Ru(acac)3* → Ru(acac)2* + acac* step on ruthenium (10-15) bearing 5.9 adsorbed CO per nm², 1.69 nm² cell, acac: acetylacetonate | harmonic transition-state theory on RPBE//rev-vdW-DF2 (remark: any barrier to entering the layer is left out; may be too fast, as any rise to the separated fragments isn't counted) | base-10 logarithm of the reaction probability per incident gas molecule at 300 °C, if not blocked by the layer -33.7
amorphous Ga-Zn-O with Ga:Zn = 2:1, O atom (bonded to 2 Ga and 2 Zn at 1.88 to 2.26 Å), undefected host, quenched structure no. 4 | HSE06 on r2SCAN geometries (remark: such values missed their lab check; a learned potential made the glass) | oxygen-17 quadrupolar coupling C_Q 2.03 MHz
NbAl3 in I4/mmm, N migration by the interstitial mechanism, in the fastest direction, within the (001) plane | RPBE + harmonic transition-state theory on rescaled r2SCAN geometries and vibrations (remark: not checked against measurements) | base-10 logarithm of the diffusivity D (m²/s) at 100 °C -21.8 | base-10 logarithm of the diffusivity D (m²/s) at 400 °C -14.6 | base-10 logarithm of the diffusivity D (m²/s) at 800 °C -11.3 | apparent activation energy of the diffusion coefficient at 400 °C 1.19 eV | common logarithm of the diffusion frequency factor D₀ in m²/s at 400 °C -5.6
In-Ga-Zn oxide (amorphous, 1:2:1 metal atomic ratio), Ga atom (bonded to 4 O and 1 H; to 4 O without the defect; 2.06 Å from the defect) at an O vacancy with two H 2.2 and 4.7 Å away (charge +2; as one H on metal and a hydroxyl; the missing O was bonded to 2 In, 1 Ga and 1 Zn; the metals nearest to the vacant site are Zn at 2.0 Å, Ga at 2.1 Å, In at 2.5 Å, In at 2.9 Å and Ga at 3.2 Å) | HSE06 on r2SCAN geometries (remark: such values missed their lab check; a learned potential made the glass) | C_Q (e²qQ/h) of ⁷¹Ga -14.8 MHz
initially bare Cu(111), then modified (added H: 27.3 per nm²), recoil ejection of Cu from the surface, kick along the outward normal to the Cu atom, which has 9 Cu-Cu and 4 Cu-H bonds to the surface and lies 0.98 Å below the highest atom, 0.66 nm² cell at 0 K, one trajectory after a recoil of 6.027 eV, the departing fragment being the kicked atoms with any ligands that hung on them, less any that have broken away | r2SCAN molecular dynamics (remark: may be off, as the trajectory didn't conserve energy well) | rise of the leaving fragment at t = 104.25 fs 3.51 angstrom | rise of the leaving fragment at t = 129.84 fs 4.00 angstrom | rise of the leaving fragment at t = 161.63 fs 4.52 angstrom | rise of the leaving fragment at t = 194.51 fs 5.02 angstrom | rise of the leaving fragment at t = 229.21 fs 5.51 angstrom
an N dangling bond (backed by two Si and one Al) with added F near the interface of Si3N4 on the polar faces of Al0.25Ga0.75N, 1.1 Å into the amorphous Si3N4 from interface 1, the metal face, (0001), of Al0.25Ga0.75N against Si3N4 | TASK (remark: one site in one model; shallow levels aren't counted; a lower structure may be missing; the passivant doesn't stay bonded at the defect; the defect moves or rebonds away from this site; a nearby site is lower; a lower state of another sort isn't counted) | stable charge state at the VBM of Al<sub>0.25</sub>Ga<sub>0.75</sub>N 0.00 e | stable charge q at the Al<sub>0.25</sub>Ga<sub>0.75</sub>N conduction-band edge Fermi level position -2 e
NH<sub>2</sub> on α-Al<sub>2</sub>O<sub>3</sub>(0001) after chlorination, with terminal Cl at 5.1/nm² and bridging OH at 5.1/nm², not dissociated, surface concentration 0.73E14 cm-2 | r2SCAN+rVV10 (remark: at best metastable, as a reacted form is lower in r2SCAN+rVV10) | shortest bond from adsorbate N to surface Al 2.06 angstrom | minimum H-bond length, surface O-H···N (H···acceptor distance) 1.63 angstrom | maximum change in N–H bond length upon adsorption -0.007 angstrom
cubic trinickel silicide in Pm-3m, rhodium dopant on a silicon site | optB86b-vdW on r2SCAN geometries (remark: not checked against measurements) | Rh impurity formation energy, referenced to bulk Rh and bulk Si 2.92 eV
monoclinic HfO2 in P21/c, Tc on Hf's site, charge +1, spin 1, about C1 symmetry, nucleus: Hf with 7 O at 2.03 to 2.24 Å, 3.41 Å from the atom with the most spin | r2SCAN on HSE06 geometries | ∫(ρ↑ − ρ↓) dV over the atom's Voronoi cell 0.004 electrons
zinc-blende GaAs in F-43m, N on As's site next to S on As's site, charge +1, Cs symmetry, local vibrational mode: the highest of 3 | HSE06 at r2SCAN's lattice (remark: the cell may be too small) | harmonic wavenumber for a supercell of 64 lattice sites with single-k-point sampling 475 cm⁻¹
α-cristobalite SiO<sub>2</sub>(101) with a single-silanol density of 4.9 nm⁻², reaction Ga-O-H* + Ti(OMe)4 → Ga-O-Ti(OMe)3* + MeOH (next cycle's ligand exchange; following O-H* + GaMe3 → O-GaMe2* + CH4 and then O-GaMe2* + H2O → O-GaMe(OH)* + CH4 and then O-GaMe(OH)* + H2O → O-Ga(OH)2* + CH4; the grafted Ga is bonded to one O and one OH of the surface), simulation cell of area 1.63 nm² | HSE06-D3(BJ)//r2SCAN+rVV10 with a ωB97M-V cluster correction (remark: r2SCAN+rVV10 missed its lab check on barriers; the reference surface relaxed to a lower form; the starting fragment isn't quite the equation's) | relative energy of the TS (separated reactants = 0) -1.18 eV | E(TS) − E(adsorbed products) 0.18 eV
InAlP2 in P-4m2, Ta on In's site, with the pure elements as reservoirs | rev-vdW-DF2 with HSE06 band edges (remark: not checked against measurements) | formation energy with the Fermi level at midgap 1.67 eV | most stable charge state with the Fermi level at midgap 1 e
the gas-phase protolysis NbH3Cp2 + N2H4 → NbH3(NH2NH)Cp + CpH | transition-state theory with Eckart tunneling on PW6B95-D3(BJ)//ωB97X-D3(BJ) (remark: the same calculation in ωB97M-V missed its lab check on rates) | log₁₀[k<sub>∞</sub>(100 °C)/(cm³ molec⁻¹ s⁻¹)] -33.4 | log₁₀[k<sub>∞</sub>(200 °C)/(cm³ molec⁻¹ s⁻¹)] -29.4 | log₁₀[k<sub>∞</sub>(300 °C)/(cm³ molec⁻¹ s⁻¹)] -26.7 | log₁₀[k<sub>∞</sub>(400 °C)/(cm³ molec⁻¹ s⁻¹)] -24.8
shorted FeCAP made of (001)-oriented Pca21 ZrO<sub>2</sub> and Hf(0001) electrodes, 8-cation-layer monodomain film, sharp interfaces, hcp Hf electrodes strained to the film lattice, P referenced to cubic fluorite | r2SCAN+rVV10 (remark: the same calculation in HSE06 missed its lab check) | electron Schottky barrier height with polarization pointing away from the interface 0.68 eV | electron injection barrier at the electrode to which the polarization points 0.53 eV | p-type Schottky barrier with polarisation pointing away from the interface 3.71 eV | hole Schottky barrier height with polarization pointing toward the interface 3.86 eV
orthorhombic iridium monosilicide in Pnma, solute Na atoms, element-rich limits at μ<sub>i</sub> = μ<sub>i</sub>(pure element) or where a vacancy formation energy reaches zero, other compounds neglected | optB86b-vdW on r2SCAN geometries (remark: not checked against measurements) | activation energy for interstitial diffusion at equilibrium under Ir-rich conditions, referenced to the most stable site 2.65 eV | activation energy for interstitial diffusion at equilibrium under Si-rich conditions, referenced to the most stable site 3.94 eV
amorphous Si:H at 10 at.% H concentration (cell composition H<sub>12</sub>Si<sub>108</sub>), reaction Si-H + HBr → Si-Br + H2 of one molecule with one Si-H bond, averaged over 3 representative bonds | r2SCAN on r2SCAN+rVV10 geometries (remark: the same calculation in r2SCAN+rVV10 missed its lab check on reaction energies; a learned potential made the glass; some cells of the glass have a lower form) | energy of reaction (referenced to the free gas and pristine glass, with the byproduct desorbed to the gas phase, negative when favorable) 0.02 eV